Simulation summary

Formula  Symmetry  Case  Method  Result  expt.
orthorhombic AgZnGaS$_{3}$  C222, no. 21  -  DFT-r2SCAN  density 4.51 g/cm³; energy above competing phases 34 meV/atom; cohesive energy 3.37 eV/atom  -
Ba2Ni2I  R-3m  -  DFT-r2SCAN  density 5.67 g/cm³; energy above competing phases 0 meV/atom; cohesive energy 3.57 eV/atom; states at Fermi level 0.29 per eV per atom  -
monoclinic Sc$_{3}$SbSe$_{2}$  C2/c, no. 15  -  DFT-PBEsol  density 5.41 g/cm³; energy above competing phases 37 meV/atom; states at Fermi level 0.50 per eV per atom  -
V3O7  C2/c  -  r²SCAN+U  density 3.59 g/cm³; energy above competing phases 1 meV/atom  density 3.61 g/cm³
Pt3Si  Pnma  -  DFT-r2SCAN  density 17.17 g/cm³; energy above competing phases 72 meV/atom; cohesive energy 5.96 eV/atom; states at Fermi level 0.23 per eV per atom  density 17.19 g/cm³ (β, CFe3 type)
monoclinic Hf$_{5}$TaC$_{6}$  C2/m, no. 12  -  DFT-r2SCAN  density 12.98 g/cm³; energy above competing phases -6 meV/atom; cohesive energy 8.17 eV/atom; states at Fermi level 0.15 per eV per atom  -
tetragonal La$_{2}$BiO$_{2}$  I4/mmm, no. 139  -  DFT-r2SCAN  density 7.28 g/cm³; energy above competing phases -101 meV/atom; cohesive energy 6.09 eV/atom; states at Fermi level 0.15 per eV per atom  -
monoclinic Na$_{6}$TeO$_{6}$  P2$_{1}$/c, no. 14  -  DFT-r2SCAN  density 3.57 g/cm³; energy above competing phases 97 meV/atom; cohesive energy 3.54 eV/atom  -
rhombohedral MnCo$_{2}$Al$_{4}$  R$\bar{3}$m, no. 166  -  DFT-r2SCAN  density 5.03 g/cm³; energy above competing phases 21 meV/atom; cohesive energy 4.28 eV/atom; states at Fermi level 0.33 per eV per atom  -
orthorhombic WRu$_{2}$  Cmcm, no. 63  -  r²SCAN+rVV10  density 15.06 g/cm³; energy above competing phases 103 meV/atom; cohesive energy 7.20 eV/atom; states at Fermi level 0.92 per eV per atom  -
hexagonal LaTe  P6$_{3}$/mmc, no. 194  -  r²SCAN+rVV10  density 6.42 g/cm³; energy above competing phases 85 meV/atom; cohesive energy 5.12 eV/atom; states at Fermi level 0.63 per eV per atom  LaTe (cubic, Fm-3m): density 6.68 g/cm³ (theoretical density)
CaNb2O(P4O13)(P2O7)  C2/m  -  DFT-r2SCAN  density 2.83 g/cm³; energy above competing phases -6 meV/atom; cohesive energy 5.75 eV/atom  -
rhombohedral MgZrO$_{3}$  R$\bar{3}$, no. 148  -  DFT-r2SCAN  density 4.70 g/cm³; energy above competing phases 73 meV/atom; cohesive energy 6.54 eV/atom  -
CdTe  -  -  r²SCAN+rVV10  density 5.72 g/cm³; energy above competing phases -292 meV/atom; cohesive energy 2.42 eV/atom  density 5.85 g/cm³ (300 K), cohesive energy 2.08 eV per atom (β, 298 K)
tetragonal Zn$_{3}$BeS$_{4}$  I$\bar{4}$2m, no. 121  -  DFT-r2SCAN  density 3.81 g/cm³; energy above competing phases 12 meV/atom; cohesive energy 3.53 eV/atom  -
cubic Sc$_{4}$CoAl  F$\bar{4}$3m, no. 216  -  DFT-r2SCAN  density 3.69 g/cm³; energy above competing phases 15 meV/atom; cohesive energy 4.34 eV/atom; states at Fermi level 0.67 per eV per atom  -
orthorhombic Ba$_{2}$ZnS$_{3}$  Cmc2$_{1}$, no. 36  treated as non-magnetic  DFT-r2SCAN  density 3.75 g/cm³; cohesive energy 4.18 eV/atom  Ba2ZnS3 (orthorhombic, Pnma): density 4.5 g/cm³ (experimental)
cubic Hf$_{2}$C  Fd$\bar{3}$m, no. 227  -  DFT-r2SCAN  density 12.41 g/cm³; cohesive energy 7.55 eV/atom; states at Fermi level 0.309 per eV per atom  -
TaZn3  Pm-3m  -  DFT-r2SCAN  density 10.66 g/cm³; energy above competing phases 14 meV/atom; cohesive energy 3.20 eV/atom; states at Fermi level 0.29 per eV per atom  -
NdSiBO5  P31  -  DFT-HSE06  density 4.91 g/cm³; energy above competing phases -19 meV/atom  -
orthorhombic Sr$_{3}$FeTiO$_{7}$  Aea2, no. 41  -  r²SCAN+U  density 5.20 g/cm³; energy above competing phases 3 meV/atom  -
sillimanite (Al$_{2}$SiO$_{5}$)  -  -  DFT-r2SCAN  density 3.24 g/cm³; energy above competing phases -1 meV/atom; cohesive energy 6.46 eV/atom  density 3.2 g/cm³ (sillimanite)
monoclinic AgAlTeS  Cc, no. 9  -  r²SCAN+rVV10  density 4.85 g/cm³; energy above competing phases 61 meV/atom; cohesive energy 3.74 eV/atom  -
BeB2C2  Pmmn  -  DFT-r2SCAN  density 2.33 g/cm³; energy above competing phases 12 meV/atom; cohesive energy 6.41 eV/atom  -